Compound  Symmetry  System  Functional  Remark  Computed band-gap energy [eV]
SrCrO2  P4/mmm  +2% biaxial strain in the (100) plane  HSE06  -  2.03
orthorhombic Fe$_5$In$_2$Si  No. 69  -  PBEsol+DMFT  not the ground state  0.00
tetragonal F$_7$K$_3$Mg$_2$  No. 139  -3% (001) biaxial strain  HSE06  -  9.31
RuIr2Co2  P-3m1  spins 120° spiral  PBEsol  -  0.00